Q: What does r2SCAN give for Hf6Al2O [P-3m1]?
A: The density is 11.51 g/cm³, the mean distance to the nearest neighbour is 2.407 Å, the lattice constant a is 6.184 Å, the lattice constant c is 4.969 Å and the mean distance from the Hf site to its first shell of neighbours is 2.237 Å.

Q: What does PBEsol give for TaNi7 [Fm-3m] (+1.5% uniaxial strain along [110])?
A: The density is 10.93 g/cm³, the mean distance to the nearest neighbour is 2.507 Å, the shortest distance from Ni to its first shell of neighbours is 2.507 Å, the longest distance from Ni to its first shell of neighbours is 2.547 Å and the mean transverse strain is -0.468 %.

Q: What does r2SCAN give for HfMnO4 [P21/c]?
A: The density is 7.646 g/cm³, the mean distance to the nearest neighbour is 1.921 Å, the lattice constant a is 5.483 Å, the lattice constant b is 4.642 Å, the lattice constant c is 5.488 Å and the β of the conventional cell is 112.4 °.

Q: What does HSE06 give for MgCdHg4Se2Te4 [C2]?
A: The density is 6.869 g/cm³, the mean distance to the nearest neighbour is 2.601 Å, the lattice constant a is 21.35 Å, the lattice constant b is 4.901 Å, the lattice constant c is 7.670 Å and the β of the conventional cell is 104.4 °.

Task: estimate the PBEsol result for Rb2GeBr4 [I4/mmm].
Answer: density 3.718 g/cm³, mean distance to the nearest neighbour 2.918 Å, lattice constant a 5.442 Å, lattice constant c 16.98 Å and mean distance from the Rb site to its 9 nearest neighbours 3.695 Å

Q: What does PBEsol give for Zn2HgS2Te [Imm2]?
A: The density is 6.111 g/cm³, the mean distance to the nearest neighbour is 2.413 Å, the lattice constant a is 4.024 Å, the lattice constant b is 12.34 Å, the lattice constant c is 5.726 Å and the mean distance from the Zn site to its 4 nearest neighbours is 2.420 Å.

Task: estimate the r2SCAN result for Al7P5As2 [I-4m2].
Answer: density 2.770 g/cm³, mean distance to the nearest neighbour 2.387 Å, lattice constant a 3.911 Å, lattice constant c 38.69 Å and mean distance from the Al site to its 4 nearest neighbours 2.395 Å

Task: estimate the r2SCAN result for MgZn2SeTe2 [P3m1].
Answer: density 4.829 g/cm³, mean distance to the nearest neighbour 2.602 Å, lattice constant a 4.287 Å, lattice constant c 10.57 Å and mean distance from the Mg site to its 4 nearest neighbours 2.681 Å

Q: What does PBEsol give for VMnCoPd [Pmmm] (remark: doubtful)?
A: The density is 9.292 g/cm³, the mean distance to the nearest neighbour is 2.566 Å, the lattice constant a is 3.583 Å, the lattice constant b is 3.675 Å, the lattice constant c is 3.681 Å and the mean distance from the Pd site to its 12 nearest neighbours is 2.579 Å.

Task: estimate the PBEsol result for CdHgZn4S6 [P3m1].
Answer: density 5.022 g/cm³, mean distance to the nearest neighbour 2.365 Å, lattice constant a 3.887 Å, lattice constant c 19.38 Å and mean distance from the S site to its first shell of neighbours 2.383 Å

Task: estimate the HSE06 result for TlAuSe [Cmcm].
Answer: density 8.711 g/cm³, mean distance to the nearest neighbour 2.684 Å, lattice constant a 6.658 Å, lattice constant b 7.781 Å, lattice constant c 7.069 Å and mean distance from the Tl site to its 13 nearest neighbours 3.722 Å

Q: What does HSE06+D3 give for body-centered cubic argon?
A: The density is 1.549 g/cm³.
Experiment gives Ar (fcc, Fm-3m) a density of 1.77 g/cm³.